DFT results

r²SCAN+rVV10 gives a surface F atom (bonded to 2 Zn, and to Mo of the adsorbate; 0.1 Å below the adsorbate-free surface's top heavy atom) beside reacted MoO2Cl2 (split into ClMoO2 (on F, O and Zn) and Cl (on Zn)) on fluorinated wurtzite ZnO(10-10), with 11.9 F per nm² (surface coverage 0.75 nm⁻²) (remark: the surface is metastable, as it has a lower form; other products may be lower) a shortest bond length F-Zn of 2.05 Å, a longest bond length F-Zn of 2.16 Å and a bond length F-Mo (to the adsorbate) of 2.25 Å.